Calculated properties

compound	system	functional	remark	result
amorphous indium-gallium oxide (2:1 In:Ga)	O atom (neighbours Ga at 1.89 Å (which has 4 O), Ga at 2.02 Å (5 O), In at 2.19 Å (7 O), In at 2.23 Å (6 O)), melt-quench model no. 2, without defects, 1 eV smearing, energy calibration from the experimental ZnO peak position	r2SCAN with a full core hole	such values missed their lab check; a learned potential made the glass	E_onset (O K-edge, σ = 0.25 Mb) 532.35 eV; normalized first moment of the O K-edge XAS spectrum over 528–548 eV 538.82 eV; location of the 1st of 4 maxima in the O K-edge absorption cross-section 534.6 eV; O K-edge photoabsorption peak location (no. 2 of 4) 538.6 eV; position of the 3rd of 4 oxygen K-edge X-ray absorption peaks 541.5 eV; O K-edge XANES peak energy (peak 4 of 4) 545.7 eV
amorphous gallium-zinc oxide (5:1 Ga:Zn)	O atom (neighbours Ga at 1.84 Å (which has 4 O), Ga at 1.84 Å (4 O), Zn at 2.06 Å (4 O); 2.35 Å from the defect) at an O vacancy (charge +2; the missing O was bonded to 3 Ga and 1 Zn; nearest metals Zn at 2.3 Å, Ga at 2.4 Å, Ga at 2.5 Å, Ga at 2.6 Å and Ga at 3.2 Å), 1 eV broadening applied, energy calibrant: measured ZnO peak	LAK with a full core hole on r2SCAN geometries	such values missed their lab check; a learned potential made the glass; includes a lasting rearrangement of the glass	E_onset (O K-edge, σ = 0.25 Mb) 532.50 eV; normalized first moment of the O K-edge XAS spectrum over 528–548 eV 538.54 eV; location of the 1st of 3 maxima in the O K-edge absorption cross-section 534.2 eV; O K-edge photoabsorption peak location (no. 2 of 3) 537.6 eV; position of the 3rd of 3 oxygen K-edge X-ray absorption peaks 543.2 eV